First-principles data

According to PBE+D3(BJ), a neutral Ga self-interstitial in InGaSSe [P$\bar{6}$m2] (relative to the pure elements, supercell of 32 atoms) (remark: doubtful) has a formation energy of 1.28 eV.
According to PBE, a neutral N vacancy (site 1 of 4) in Hf2TiN3 [P-3m1] (48-atom cell, from the pure elements) has a formation energy of 2.56 eV.